r2SCAN run on YAgSSe (space group P2_1), point defect As_{Se}, 1 in 8 finished: largest spin moment on one atom = 0.236 μB
HSE06 run on PdGa3 (space group Cmcm), (100) surface, 6.8 Å film finished: work function = 4.09 eV
rVV10 run on WMo3Se5Te3 (space group Pm), neutral Se-on-Te antisite (site 3 of 3), 24-atom cell finished: computed widest gap near the Fermi level = 0.710 eV, computed gap between filled and empty levels = 0.710 eV
PBEsol run on Y4PtIn3 (space group P4/mmm), point defect Au_{Pt}, 1 in 4 finished: density of states within about 0.4 eV of the Fermi level = 0.627 states/eV per atom
MACE-MPA-0 (machine-learned potential) run on Co2ZrSi2 (space group I4/mmm), Pd substituting for Co, 1 in 10 finished: substitution energy = 0.32 eV
HSE06 run on TiWMoAl9 (space group Fmm2), point defect V_{Al}^0 (next to 8 Al, 1 Mo, 1 Ti and 2 W), 36-atom cell, from the pure elements (remark: doubtful: it includes the strain energy of another functional's geometry) finished: formation energy = 0.77 eV
HSE06 run on Rh2PtIn (space group I4/mmm), point defect V_{In}^0, 32-atom cell finished: density of states within about 0.4 eV of the Fermi level = 0.788 states/eV per atom
HSE12s run on IrRh2Pt(11-20) surface (space group R-3m), 6.8 Å film finished: work function = 4.80 eV
PBEsol+D3(BJ) run on MgZn2S3 (space group I-4m2), neutral S vacancy (next to 4 Zn), 30-atom cell, from the pure elements (remark: doubtful: it includes the strain energy of another functional's geometry) finished: formation energy = 4.31 eV
LAK run on scandium(III) selenide (space group P-31c) finished: computed widest gap near the Fermi level = 1.463 eV, computed gap between filled and empty levels = 1.463 eV; vs observed: Sc2Se3 (Fddd): band gap 2.13 eV
PBEsol run on ZrSn2O6 (space group P-31m), Sc substituting for Zr, 1 in 6 finished: net spin moment of the cell = 0.982 μB, largest spin moment on one atom = 0.060 μB
r2SCAN run on CoPdP(100) surface (space group P4/nmm), 5.3 Å film finished: work function = 4.85 eV
PBEsol run on GaAl3As4 (space group P3m1), point defect V_{Al}^0 (site 1 of 6), 64-atom cell, from the pure elements finished: formation energy = 3.77 eV
r2SCAN run on Ag2In2SiS6 (space group Cc) finished: lattice constant a = 12.25 Å, lattice constant b = 7.204 Å, lattice constant c = 12.23 Å
LDA run on Ti3FeAl3Si2 (space group P-62m), vanadium dopant on a Ti site, 5.56% V finished: density of states within about 0.4 eV of the Fermi level = 0.768 states/eV per atom
PBEsol+DMFT run on TaFeRhZn(110) surface (space group F-43m), 8.5 Å film finished: largest lasting moment of a d shell in the paramagnet = 1.383 μB, largest instantaneous moment of a d shell = 2.144 μB, mass enhancement of the quasiparticles = 2.008
r2SCAN run on Ba2BiSbO6 (space group C2/m), (010) surface, 9.0 Å film finished: ionization energy = 4.90 eV
r2SCAN run on TiCo (space group Pnma), point defect V_{Ti}^0, 32-atom cell finished: density of states within about 0.4 eV of the Fermi level = 0.855 states/eV per atom
SCAN run on Hf2NbSiC4 (space group Pmc2_1) finished: density of states within about 0.4 eV of the Fermi level = 0.323 states/eV per atom
HSEsol run on SrZnAsF, (100)-oriented slab, about 8 Å thick finished: electron affinity = 2.33 eV
HSE06 run on ScBi3O6 (space group P2_1/c), point defect Pb_{Bi} (6-fold site), 1 in 12 finished: lattice constant a = 5.664 Å, lattice constant b = 6.198 Å, lattice constant c = 9.967 Å, mean distance from the doped site to its 6 nearest neighbours = 2.380 Å, change in volume per atom = -0.210 %
HSE06 run on ScCoFeGe2 (space group I-4m2), point defect Zn_{Fe}, 1 in 5 finished: density of states within about 0.4 eV of the Fermi level = 0.363 states/eV per atom
r2SCAN run on Y4AsSe3 (space group I4/mmm), point defect N_{Se} (site 1 of 2), 1 in 12 finished: lattice constant a = 5.732 Å, lattice constant c = 11.46 Å, mean distance from the doped site to its 6 nearest neighbours = 2.555 Å, change in volume per atom = -2.315 %
HSE06 run on MgSi2O5 (space group Cmcm), (001) surface, 14.4 Å film finished: computed band gap = 5.26 eV